Within DFT-PBEsol, wurtzite AlN with B on 4.17% of the cation sites (stress-free, one quasi-random Al46B2N48 cell) (remark: the same calculation in r2SCAN+rVV10 missed its lab check) is found to have an in-plane optical dielectric constant (perpendicular to c) of 4.58 and an optical dielectric constant along the c-axis of 4.81.
wurtzite ZnO with 8.33% of the anions replaced by Se (variable-cell relaxation to zero stress, Zn<sub>48</sub>O<sub>44</sub>Se<sub>4</sub> supercell) was studied in r2SCAN+rVV10 (remark: this method missed its lab check), where its in-plane optical dielectric constant (perpendicular to c) equals 4.67 and its optical dielectric constant along the c-axis equals 4.88.